rhombohedral HoPm3Rb4S8 [R-3m] was studied in r2SCAN+rVV10, where its splitting of the top two valence bands equals 0.00 eV.
trigonal Li2PtO6H6 [P-3] was studied in r2SCAN+rVV10, where its splitting of the top two valence bands equals 0.17 eV.
Within r2SCAN, hexagonal Mg3LaP3 [P6_3/mmc] is found to have a splitting of the top two valence bands of 0.00 eV.
LiAg3O2 [Ibam] was studied in r2SCAN, where its splitting of the top two valence bands equals 0.16 eV.